First-principles data

When a neutral F interstitial in BaCuAs [P63/mmc] (supercell size: 24 atoms) is calculated with rMS-RPBEl, the DOS within ~0.4 eV of EF is 0.183 states/eV per atom.